DFT results

| Formula | Case | Theory | Remark | Lattice thermal conductivity κ$_L$ (300 K, 1e17 defects/cm³) [W m⁻¹ K⁻¹] | Phonon heat conductivity for 1 × 10¹⁸ defects per cubic centimetre at 300 K [W m⁻¹ K⁻¹] | κ$_L$ at 300 K with 1 × 10¹⁹ defects/cm³ [W m⁻¹ K⁻¹] | κ$_L$ at 300 K with 1 × 10²⁰ defects/cm³ [W m⁻¹ K⁻¹] |
|---|---|---|---|---|---|---|---|
| 4H-silicon carbide | Pt$_\text{Si}$, 4H polytype, hexagonal silicon site, q = -1, 3 unpaired spins, without phonon-carrier scattering, orientation-averaged | r²SCAN + T-matrix and Boltzmann transport | this method missed its lab check on dopants that give free carriers; the defect's scattering is probably a little low; leaves out scattering by the defect's spin or reorientation | 425 | 402 | 307 | 136 |